Calculated properties

- LiIrAl₂ in Fm3̄m, no. 225: RPBE + Boltzmann transport with electron-phonon scattering (remark: the same calculation in r2SCAN missed its lab check on Hall coefficients for a constant mean free path) ordinary weak-field Hall coefficient at 295 K (negative if electron-like) 0.982 ×10⁻¹⁰ m³/C, phonon-limited Hall mobility at 295 K 9.5 cm²/(V s)
- gaseous germanium tetrachloride (GeCl4), Ge atom (bonded to 4 Cl), isolated molecule: r2SCAN on r2SCAN+rVV10 geometries Bader charge of Ge (ground state) 1.93 e, Bader charge of Ge (with the core hole, counting its charge) 1.96 e
- the reaction Ru(CO)* → Ru* + CO* on Ru(10-11): rev-vdW-DF2 (remark: this method puts whole depositions too far uphill) reaction energy (each species adsorbed separately) -0.08 eV
- SiO2 on Si(110), Si dangling bond (backed by three Si, a centre of the Pb family) near the interface, 0.8 Å into the Si from interface 2: HISS (remark: one site in one model; the same calculation in HSE06 failed its lab check) effective correlation energy U (charge 0) 1.23 eV
- ZnInGaO4 in R3m, interstitial Fe, ordered model, charge +3, 5 unpaired electrons, no free-carrier scattering, averaged over directions: HSE06 (partly with r2SCAN force constants) + T-matrix and Boltzmann transport (remark: the same calculation in r2SCAN missed its lab check on dopants that give free carriers; the defect's scattering is probably a little low; leaves out scattering by the defect's spin or reorientation; the real, disordered material conducts heat much less well) lattice thermal conductivity at 300 K (1e17 defects/cm³) 25.4 W/(m K), lattice thermal conductivity at 300 K (1e18 defects/cm³) 25.1 W/(m K), lattice thermal conductivity at 300 K (1e19 defects/cm³) 23.1 W/(m K), lattice thermal conductivity at 300 K (1e20 defects/cm³) 16.4 W/(m K), lattice thermal conductivity at 300 K (1e21 defects/cm³) 8.46 W/(m K)
- beta-Si3N4 in P63/m, interstitial C, net spin 1 μB at charge +3 and 0 μB at charge +2, in a metastable form at charge +2: HISS (remark: such barriers missed their lab check, and real ones can be far lower) Marcus capture barrier (electron capture at charge +3) 2.10 eV, classical capture barrier from the configuration-coordinate curves (hole capture at charge +2) 0.06 eV, Marcus capture barrier (hole capture at charge +2) 0.05 eV
- amorphous InGaZnO_x (In/Ga/Zn molar ratio 5/1/6), In atom (bonded to 6 O; 2.59 Å from the defect) at an O vacancy holding two H (charge +2; as one H on metal and a hydroxyl; the missing O was bonded to 1 In, 1 Ga and 1 Zn; nearest metals Zn at 1.7 Å, Ga at 2.0 Å, In at 2.8 Å, Zn at 3.3 Å and Zn at 3.3 Å): r2SCAN meta-GGA (remark: not checked against measurements; a learned potential made the glass; without the cell's charged background, about 0.2 eV higher per unit of positive charge; with the core hole its sign may differ) initial-state In 1s binding-energy shift (relative to its element's mean in the defect-free film) -0.29 eV, initial-state In 1s binding-energy shift (relative to the same atom without the defect) 0.30 eV
- Mg-substituted ZnO in the zinc blende structure, with a Mg cation site fraction of 16.7%, stress-free, one quasi-random Zn40Mg8O48 cell: DFT (PBEsol) (remark: not checked against measurements) energy relative to the wurtzite phase 18.9 meV per formula unit
- bare W(110), bis(ethylcyclopentadienyl)ruthenium adsorbed on a full inhibitor layer of acetylacetone (enol) (bound by Hacac → C5H7O2* + ½ H2; 2.7 per nm²), less one molecule per cell,, 1.48 nm² cell, gas at 10 Pa: transition-state theory on r2SCAN+rVV10 (remark: not checked against measurements; with estimated vibrations) log10 of the equilibrium fractional coverage by the intact molecule, ignoring reactions (250 °C) 0.0
- amorphous In-Ga-Zn oxide (In:Ga:Zn = 1:1:2), metal atom (of those within 4 Å) whose 1s level changes most at interstitial H (charge +1): r2SCAN ΔSCF (remark: not checked against measurements; a learned potential made the glass) scatter (1σ) of the core-level Ga 2p binding-energy shift (over 7 sites where that is Ga) 0.16 eV
- interstitial C in the Rh(110) subsurface, 1.6 C atoms/nm², most stable site up to 2.15 Å deep: rev-vdW-DF2 (remark: this method missed its lab check on pure metals) absorption energy (C taken from gaseous CH4 minus 2 H2, negative if exothermic) 1.72 eV, energy relative to C on the surface 0.60 eV
- rutile magnesium fluoride in P4₂/mnm, no. 136, P_Mg defect: r2SCAN with HSE06 band edges (remark: a charge may not be stable; the host's gap may be too narrow) transition level above valence band (0/-1) 7.44 eV, transition level below conduction band (0/-1) 2.03 eV, transition level above valence band (-1/-2) 7.67 eV, transition level below conduction band (-1/-2) 1.79 eV